Calculated properties

Compound, Symmetry, System, Method, Result
tetragonal ZnSr2N2, #139, "lithium atom occupying a strontium lattice site (Li_Sr), at the chemical potential limit most favorable to the defect", r2SCAN with HSE06 band edges, formation energy with Fermi level at valence band top (charge +1) 2.79 eV; formation energy with Fermi level at valence band top (charge 0) 2.72 eV; formation energy with Fermi level at valence band top (charge -1) 2.79 eV
tetragonal BaGe2As2, #105, "hydrogen interstitial (H_i), at the chemical potential limit most favorable to the defect", r2SCAN+rVV10 with HSE06 band edges, formation energy with Fermi level at valence band top (charge +1) 1.17 eV; formation energy with Fermi level at valence band top (charge -1) 2.00 eV